{"compound": "YSc5InN7", "space_group": "R3m, #160", "system": "neutral Sc vacancy (site 4 of 5), 42-atom supercell, elemental reference states", "method": "r2SCAN meta-GGA", "formation enthalpy [eV]": 10.25}
{"compound": "ScAl2CNO", "space_group": "R-3m", "method": "HISS", "computed widest band gap in the vicinity of the Fermi level [eV]": 1.513, "computed HOMO-LUMO gap [eV]": 1.513}
{"compound": "Sr2HfPtO6", "space_group": "C2/m, #12", "system": "Bi atom occupying a Hf lattice site, 1/4 substitution", "method": "HSE06 hybrid DFT", "remark": "doubtful: it includes the strain energy of another functional's geometry", "substitutional energy [eV]": 9.75}
{"compound": "CaPtAs(110)", "space_group": "Pmc21, #26", "system": "3.9 Å thick layer", "method": "r2SCAN+rVV10+SOC", "VBM depth below vacuum [eV]": 2.82}
{"compound": "Sc2AsTe", "space_group": "P63/mmc", "system": "(11-20) surface, 5.9 Å film", "method": "r2SCAN meta-GGA", "γ_surf [J m-2]": 1.14}
{"compound": "Co3AgCu2(11-20)", "space_group": "P3m1, #156", "system": "6.4 Å thick layer", "method": "HSE06 hybrid DFT", "remark": "doubtful: the run may have ended in a false, metastable or unconverged electronic or spin state", "WF [eV]": 4.13}
{"compound": "Sb2SSeI2", "space_group": "Pm, #6", "method": "rVV10", "lowest optical-branch frequency at the BZ center (negative for an imaginary mode) [cm^-1]": 41.10}
{"compound": "MnP-type NiSi", "space_group": "Pnma", "system": "neutral Si-on-Ni antisite, 32-atom cell, Si-rich", "method": "optPBE-vdW", "remark": "doubtful: it includes the strain energy of another functional's geometry", "formation enthalpy [eV]": 2.32}
{"compound": "Zr2Ti3RuN6(010)", "space_group": "C2/m, #12", "system": "4.6 Å thick layer", "method": "SG4", "WF [eV]": 3.18}
{"compound": "Li2TiO3", "space_group": "C2/c, #15", "method": "GW (G₀W₀@PBEsol)", "computed Eg [eV]": 4.33}
{"compound": "Ru5Pt3", "space_group": "Cmm2", "method": "r2SCAN meta-GGA", "density of states within about 0.4 eV of the Fermi energy [states/eV per atom]": 1.170}
{"compound": "PtNiGe2(010)", "space_group": "P21/m, #11", "system": "3.6 Å thick layer", "method": "DFT (PBEsol)", "γ_surf [J m-2]": 1.19}
{"compound": "SrCu7O12", "space_group": "Im-3, #204", "system": "Fe atom occupying a Cu lattice site (4-fold site), 1/14 substitution", "method": "DFT (PBEsol)", "density of states within about 0.4 eV of the Fermi energy [states/eV per atom]": 0.531, "near-EF spin polarization [%]": -0.08, "net spin magnetisation per cell [μ_B]": 3.434, "maximum spin magnetic moment on a single atom [μ_B]": 2.779}
{"compound": "Ba2GaNbO6", "space_group": "P4/mmm, #123", "system": "N atom occupying an O lattice site (next to 1 Ga and 1 Nb), 1/24 substitution", "method": "DFT (PBEsol)", "remark": "doubtful: the moment doesn't fit the electron count, so bands are partly filled on this k-mesh", "net spin magnetisation per cell [μ_B]": 0.778, "maximum spin magnetic moment on a single atom [μ_B]": 0.225}
{"compound": "MgPd7Sb2As2(001)", "space_group": "C2/m, #12", "system": "15.0 Å thick layer", "method": "DFT (PBEsol)", "γ_surf [J m-2]": 1.20}
{"compound": "YbHgSn(11-20)", "space_group": "P63mc, #186", "system": "4.8 Å thick layer", "method": "HSE06 hybrid DFT", "remark": "doubtful: the cells may differ in a second way, such as a distortion that only some of them made, so their differences needn't come from the stated change", "WF [eV]": 4.00}